First-principles data

## non-crystalline In-Ga oxide of metal composition In:Ga = 2:1, In atom (bonded to 5 O; 2.74 Å from the defect) at interstitial H (charge -1; as a hydroxyl; nearest metals In at 2.1 Å, In at 2.4 Å, In at 2.4 Å, In at 2.7 Å and In at 2.8 Å)
r²SCAN results
remark: such values missed their lab check, which had only other elements; a learned potential made the glass; the structure isn't a minimum in HSE06; it may ionize in a larger cell; metals trap two of the electrons, and in HSE06 such forms are almost never as stable as charge +1
quadrupole coupling C_Q of ¹¹⁵In: 88 MHz
field-gradient asymmetry η: 0.66

## non-crystalline In-Zn oxide of metal composition In:Zn = 1:2, In atom (bonded to 5 O and 1 H; to 5 O without the defect; 1.94 Å from the defect) at an O vacancy holding one H (charge +1; as H on metal; the missing O was bonded to 2 In and 2 Zn; nearest metals Zn at 1.9 Å, In at 2.0 Å, Zn at 2.3 Å, In at 2.4 Å and Zn at 3.3 Å)
r²SCAN results
remark: such values missed their lab check, which had only other elements; a learned potential made the glass
quadrupole coupling C_Q of ¹¹⁵In: 239 MHz
field-gradient asymmetry η: 0.69

## amorphous In-Ga oxide (In:Ga = 1:1), In atom (bonded to 6 O at 2.07 to 2.38 Å), defect-free, quenched sample 7
HSE06 on r2SCAN geometries results
remark: such values missed their lab check, which had only other elements; a learned potential made the glass
quadrupole coupling C_Q of ¹¹⁵In: -166 MHz

## non-crystalline In-Zn oxide of metal composition In:Zn = 1:1, In atom (bonded to 6 O; 3.81 Å from the defect) at an O vacancy with one H 4.6 Å away (charge -1; as H on metal; the missing O was bonded to 3 In and 1 Zn; the metals nearest to the vacant site are In at 1.7 Å, In at 2.3 Å, In at 2.5 Å, In at 2.5 Å and Zn at 3.5 Å)
LAK on r2SCAN geometries results
remark: such values missed their lab check, which had only other elements; a learned potential made the glass; it may ionize in a larger cell; metals trap two of the electrons, and in HSE06 such forms are almost never as stable as charge +1
quadrupole coupling C_Q of ¹¹⁵In: 228 MHz

## amorphous InGaZnO_x (In/Ga/Zn molar ratio 3/1/1), In atom (bonded to 6 O at 2.13 to 2.24 Å), defect-free, quenched sample 8
HSE06 on r2SCAN geometries results
remark: such values missed their lab check, which had only other elements; a learned potential made the glass
quadrupole coupling C_Q of ¹¹⁵In: 168 MHz

## amorphous In-Zn oxide (In:Zn = 2:1), In atom (bonded to 5 O; to 6 O without the defect; 2.59 Å from the defect) at an O vacancy holding two H (charge +2; as one H on metal and a hydroxyl; the missing O was bonded to 2 In and 2 Zn; nearest metals Zn at 2.2 Å, In at 2.2 Å, Zn at 2.3 Å, In at 2.6 Å and In at 2.9 Å)
LAK on r2SCAN geometries results
remark: such values missed their lab check, which had only other elements; a learned potential made the glass; includes a lasting rearrangement of the glass; the sign means little, as η is near 1
quadrupole coupling C_Q of ¹¹⁵In: -238 MHz

## amorphous In-Ga-Zn oxide (In:Ga:Zn = 2:3:1), In atom (neighbours O at 2.06, 2.07, 2.09 and 2.09 Å; H at 1.86 Å; nearest metal Ga at 3.21 Å; 1.86 Å from the defect) at interstitial H (charge -1; as H on metal; nearest metals In at 1.9 Å, In at 2.0 Å, Ga at 2.7 Å, In at 3.1 Å and Zn at 3.2 Å)
r²SCAN results
remark: such values missed their lab check, which had only other elements; a learned potential made the glass; usually not the lowest form at this charge; includes a lasting rearrangement of the glass
quadrupole coupling C_Q of ¹¹⁵In: 250 MHz
field-gradient asymmetry η: 0.55

## glassy In<sub>2</sub>O<sub>3</sub>, In atom (bonded to 5 O; 3.72 Å from the defect) at interstitial H (charge -1; as a hydroxyl; nearest metals In at 2.6 Å, In at 2.7 Å, In at 2.7 Å, In at 2.8 Å and In at 2.9 Å)
HSE06 on r2SCAN geometries results
remark: such values missed their lab check, which had only other elements; a learned potential made the glass; it may ionize in a larger cell; metals trap two of the electrons, and in HSE06 such forms are almost never as stable as charge +1; includes a lasting rearrangement of the glass
quadrupole coupling C_Q of ¹¹⁵In: -239 MHz

## amorphous InGaZnO_x (In/Ga/Zn molar ratio 10/1/1), In atom (bonded to 5 O; 3.84 Å from the defect) at an O vacancy (charge 0; the missing O was bonded to 2 In, 1 Ga and 1 Zn; nearest metals In at 1.4 Å, Ga at 1.7 Å, In at 2.5 Å, Zn at 2.6 Å and In at 3.5 Å)
LAK on r2SCAN geometries results
remark: such values missed their lab check, which had only other elements; a learned potential made the glass
quadrupole coupling C_Q of ¹¹⁵In: 157 MHz

## amorphous In-Ga-Zn oxide (In:Ga:Zn = 4:1:1), In atom (bonded to 5 O; 3.21 Å from the defect) at an O vacancy holding one H (charge -1; as H on metal; the missing O was bonded to 1 In and 2 Ga; nearest metals Ga at 1.6 Å, In at 1.7 Å, Ga at 2.1 Å, In at 3.5 Å and In at 3.6 Å)
r²SCAN results
remark: such values missed their lab check, which had only other elements; a learned potential made the glass; it may ionize in a larger cell; metals trap two of the electrons, and in HSE06 such forms are almost never as stable as charge +1; the sign means little, as η is near 1
quadrupole coupling C_Q of ¹¹⁵In: 116 MHz
field-gradient asymmetry η: 0.97

## amorphous InGaZnO_x (In/Ga/Zn molar ratio 2/1/3), In atom (bonded to 5 O at 2.03 to 2.23 Å), defect-free, quenched sample 6
r²SCAN results
remark: such values missed their lab check, which had only other elements; a learned potential made the glass
quadrupole coupling C_Q of ¹¹⁵In: -168 MHz
field-gradient asymmetry η: 0.55

## non-crystalline In-Zn oxide of metal composition In:Zn = 5:1, In atom (neighbours O at 2.07, 2.09, 2.14, 2.15 and 2.24 Å; nearest metal Zn at 2.92 Å; 2.34 Å from the defect) at an O vacancy (charge +2; the missing O was bonded to 2 In and 1 Zn; nearest metals Zn at 2.3 Å, In at 2.3 Å, In at 2.5 Å, Zn at 3.0 Å and Zn at 3.1 Å)
r²SCAN results
remark: such values missed their lab check, which had only other elements; a learned potential made the glass
quadrupole coupling C_Q of ¹¹⁵In: 218 MHz
field-gradient asymmetry η: 0.87

## non-crystalline In-Ga oxide of metal composition In:Ga = 1:5, In atom (bonded to 5 O; 3.88 Å from the defect) at an O vacancy holding two H (charge 0; as two H on metals; the missing O was bonded to 3 Ga; nearest metals Ga at 2.0 Å, Ga at 2.1 Å, Ga at 2.5 Å, Ga at 3.4 Å and In at 3.5 Å)
LAK on r2SCAN geometries results
remark: such values missed their lab check, which had only other elements; a learned potential made the glass
quadrupole coupling C_Q of ¹¹⁵In: -297 MHz

## non-crystalline In-Ga oxide of metal composition In:Ga = 1:2, In atom (neighbours O at 2.06, 2.09, 2.09, 2.18, 2.40 and 2.53 Å; nearest metal Ga at 2.95 Å; 2.69 Å from the defect) at interstitial H (charge +1; as a hydroxyl; nearest metals Ga at 2.5 Å, In at 2.6 Å, Ga at 2.6 Å, In at 2.7 Å and In at 2.9 Å)
HSE06 on r2SCAN geometries results
remark: such values missed their lab check, which had only other elements; a learned potential made the glass
quadrupole coupling C_Q of ¹¹⁵In: 445 MHz
field-gradient asymmetry η: 0.28

## amorphous In-Ga oxide (In:Ga = 3:1), In atom (bonded to 6 O; 3.21 Å from the defect) at an O vacancy (charge +2; the missing O was bonded to 2 In and 1 Ga; nearest metals Ga at 2.1 Å, In at 2.5 Å, In at 2.7 Å, In at 3.1 Å and In at 3.2 Å)
LAK on r2SCAN geometries results
remark: such values missed their lab check, which had only other elements; a learned potential made the glass
quadrupole coupling C_Q of ¹¹⁵In: -195 MHz

## amorphous In-Ga-Zn oxide (In:Ga:Zn = 3:1:2), In atom (neighbours O at 2.04, 2.15, 2.16 and 2.28 Å; H at 1.86 Å; nearest metal Ga at 3.23 Å; 1.86 Å from the defect) at an O vacancy holding two H (charge 0; as two H on metals; the missing O was bonded to 2 In, 1 Ga and 1 Zn; nearest metals In at 2.0 Å, In at 2.2 Å, Ga at 2.3 Å, Zn at 2.8 Å and Ga at 3.3 Å)
HSE06 on r2SCAN geometries results
remark: such values missed their lab check, which had only other elements; a learned potential made the glass; includes a lasting rearrangement of the glass
quadrupole coupling C_Q of ¹¹⁵In: 183 MHz
field-gradient asymmetry η: 0.33